First-principles data

Within GGA-PBEsol, Fe migration by the interstitial mechanism in rutile GeO2 (P42/mnm) (path: the lowest for long-range travel along one line, charge +2) (remark: a change of spin could lower the barrier; the supercell may bias an open shell's anisotropy; not checked against measurements) is found to have a slope of the migration barrier with tensile biaxial strain in the (001) plane of -83 meV/% and a slope of the migration barrier with tensile strain under uniaxial stress along [100] of -21 meV/%.